DFT results

formula  case  method  remark  C_Q(⁷¹Ga) [MHz]
amorphous InGaZnO4  Ga atom (bonded to 4 O; 2.59 Å from the defect) at an O vacancy (charge +2; the missing O was bonded to 1 Ga and 2 Zn; nearest metals Zn at 2.0 Å, Zn at 2.0 Å, Ga at 2.6 Å, Ga at 2.9 Å and In at 3.7 Å)  HSE06 on r2SCAN geometries  such values missed their lab check; a learned potential made the glass; includes a lasting rearrangement of the glass  13.1